Ta2O5 [P-1], on the lattice of V2O5; LMBJ (remark: doubtful); reciprocal of the direction-averaged inverse hole effective mass 2.148 mₑ
CdCu2GeS2Se2 [#5]; TASK; reciprocal of the direction-averaged inverse hole effective mass 0.419 mₑ
TlInF6 [#148]; TASK (remark: doubtful); reciprocal of the direction-averaged inverse hole effective mass 2.075 mₑ
POBr3 [#39]; MS1 (remark: doubtful); reciprocal of the direction-averaged inverse hole effective mass 2.269 mₑ
Ba5SrTi4O14 [Amm2], at 4.5 GPa; LAK (remark: doubtful); reciprocal of the direction-averaged inverse hole effective mass 1.418 mₑ
AlGa2N3 [Cmc21], -4.5% uniaxial strain along [001]; GGA-PBEsol; reciprocal of the direction-averaged inverse hole effective mass 0.542 mₑ; E_strained − E_unstrained 23.99 meV/atom; σ (uniaxial, tension positive) -14.74 GPa
Sn3SiS4Se4 [#10]; mBJ; reciprocal of the direction-averaged inverse hole effective mass 0.554 mₑ
C4H6O2 [#14], 6 GPa; rVV10; reciprocal of the direction-averaged inverse hole effective mass 2.927 mₑ
Pd2Lu2Li2SiGe [#160]; GGA-PBEsol (remark: doubtful); reciprocal of the direction-averaged inverse hole effective mass 0.242 mₑ
C7H9NO2S [P1]; PBEsol+D3 (remark: doubtful); reciprocal of the direction-averaged inverse hole effective mass 4.325 mₑ
MgPb2Se3 [#71], (001) plane strained biaxially by +3%, remaining dimensions unchanged; GGA-PBEsol; reciprocal of the direction-averaged inverse hole effective mass 0.201 mₑ; E_strained − E_unstrained 16.83 meV/atom; half-trace of the in-plane stress tensor (compression negative) 3.373 GPa
Cd4KRbCs2P4 [#12], (010)-plane biaxial strain: +1%; GGA-PBEsol (remark: doubtful: the gap is so narrow that the bands may be inverted); reciprocal of the direction-averaged inverse hole effective mass 0.065 mₑ
Al2IrCoBe8 [#115], -1% uniaxial strain parallel to [100]; GGA-PBEsol; reciprocal of the direction-averaged inverse hole effective mass 0.314 mₑ; E_strained − E_unstrained 1.017 meV/atom; σ (uniaxial, tension positive) -4.067 GPa
Li2CrBr4 [C2/m], +0.8% biaxial strain in the (010) plane; GGA-PBEsol; reciprocal of the direction-averaged inverse hole effective mass 3.426 mₑ; largest atomic spin magnetic moment 3.391 μB; E_strained − E_unstrained 0.245 meV/atom; half-trace of the in-plane stress tensor (compression negative) 0.305 GPa
ZnSr2H6 [#164]; GGA-PBEsol; reciprocal of the direction-averaged inverse hole effective mass 0.341 mₑ; G_VRH 41.63 GPa; E_Hill 99.21 GPa; C11 117.8 GPa; C12 26.62 GPa
C2As2F12N2Te4 [P21/c], at 3 GPa; HISS (remark: doubtful); reciprocal of the direction-averaged inverse hole effective mass 2.450 mₑ